First-principles data

At the LAK on r2SCAN geometries level, a Zn atom (bonded to 4 O; 2.99 Å from the defect) at interstitial H (charge +1; as a hydroxyl; nearest metals Zn at 2.3 Å, Ga at 2.4 Å, In at 2.5 Å, In at 2.8 Å and Zn at 3.0 Å) in non-crystalline InGaZnO4 formed by cooling at 3 kelvin per picosecond (remark: such values missed their lab check; a learned potential made the glass; includes a lasting rearrangement of the glass) shows an electric quadrupole interaction constant C_Q(⁶⁷Zn) of 21.9 MHz.